Simulation summary

1. AuCu5Sn2 (space group I4/mmm): MACE-MPA-0 (machine-learned potential) formation energy 0.03 eV per atom
2. K2TaNb5O16 (space group P1): DFT (PBEsol) (remark: doubtful: the cell isn't fully relaxed) static dielectric constant 22.4